compound  space group  functional  result  experimental value
Y2Cu(SO4)2(TeO3)2  P-1, No. 2  r2SCAN shifted to the HSE06 gap  refractive index extrapolated to infinite wavelength 1.77; electronic dielectric constant 3.14; refractive index at 589 nm 1.79; Δn (long-wavelength limit) 0.085; refractive-index anisotropy at 589 nm 0.093; Abbe value 56  -
sodium protactinium neptunium oxide NaPaNp2O8  C2, No. 5  r2SCAN shifted to the HSE06 gap  refractive index extrapolated to infinite wavelength 2.20; electronic dielectric constant 4.82; refractive index at 589 nm 2.26; Δn (long-wavelength limit) 0.338; refractive-index anisotropy at 589 nm 0.362; Abbe value 24  -
CePO4  P2_1/c, No. 14  r2SCAN+U shifted to the HSE06 gap  refractive index extrapolated to infinite wavelength 1.74; electronic dielectric constant 3.01; refractive index at 589 nm 1.75; Δn (long-wavelength limit) 0.035; refractive-index anisotropy at 589 nm 0.036; Abbe value 78  refractive index = 1.795 (monazite, at 589 nm)
Pu2Te4O11Cl2  P-1  r2SCAN shifted to the HSE06 gap  refractive index extrapolated to infinite wavelength 2.01; electronic dielectric constant 4.04; refractive index at 589 nm 2.07; Δn (long-wavelength limit) 0.158; refractive-index anisotropy at 589 nm 0.184; Abbe value 19  -
Li8As2Se  Immm, No. 71  r2SCAN shifted to the HSE06 gap  refractive index extrapolated to infinite wavelength 2.52; electronic dielectric constant 6.34; refractive index at 589 nm 2.75; Δn (long-wavelength limit) 0.073; refractive-index anisotropy at 589 nm 0.130; photon energy at which the direct absorption coefficient reaches 1 μm⁻¹ 2.55 eV  -
PdSBrCl  P-1, No. 2  r2SCAN+rVV10 shifted to the HSE06 gap  refractive index extrapolated to infinite wavelength 2.54; electronic dielectric constant 6.43; refractive index at 589 nm 2.85; Δn (long-wavelength limit) 0.524; refractive-index anisotropy at 589 nm 0.662; photon energy at which the direct absorption coefficient reaches 1 μm⁻¹ 2.49 eV  -
C14H22CoN4O12  P-1  r2SCAN+rVV10 shifted to the HSE06 gap  refractive index extrapolated to infinite wavelength 1.64; electronic dielectric constant 2.68; refractive index at 589 nm 1.66; Δn (long-wavelength limit) 0.282; refractive-index anisotropy at 589 nm 0.309; Abbe value 37  -
TaNb2O7F  Cmmm, No. 65  r2SCAN shifted to the HSE06 gap  refractive index extrapolated to infinite wavelength 2.27; electronic dielectric constant 5.15; refractive index at 589 nm 2.36; Δn (long-wavelength limit) 0.425; refractive-index anisotropy at 589 nm 0.517; Abbe value 18  -
C14H11NO2S  P-1  r2SCAN+rVV10 shifted to the HSE06 gap  refractive index extrapolated to infinite wavelength 1.80; electronic dielectric constant 3.24; refractive index at 589 nm 1.85; Δn (long-wavelength limit) 0.204; refractive-index anisotropy at 589 nm 0.239; Abbe value 23  -
thallium yttrium uranium selenide Tl3Y2USe6  C2/m, No. 12  r2SCAN+rVV10 shifted to the HSE06 gap  refractive index extrapolated to infinite wavelength 2.74; electronic dielectric constant 7.51; refractive index at 589 nm 2.64; Δn (long-wavelength limit) 0.034; refractive-index anisotropy at 589 nm 0.488; photon energy at which the direct absorption coefficient reaches 1 μm⁻¹ 1.61 eV  -
CuTi2O2(PO4)2  P2_1/c, No. 14  r2SCAN shifted to the HSE06 gap  refractive index extrapolated to infinite wavelength 1.84; electronic dielectric constant 3.40; refractive index at 589 nm 1.88; Δn (long-wavelength limit) 0.143; refractive-index anisotropy at 589 nm 0.157; Abbe value 37  -
strontium bismuth phosphide Sr6Bi3P  P2_1/c, No. 14  r2SCAN shifted to the HSE06 gap+SOC  refractive index extrapolated to infinite wavelength 3.10; electronic dielectric constant 9.60; refractive index at 589 nm 3.44; Δn (long-wavelength limit) 0.098; refractive-index anisotropy at 589 nm 0.320; photon energy at which the direct absorption coefficient reaches 1 μm⁻¹ 0.60 eV  -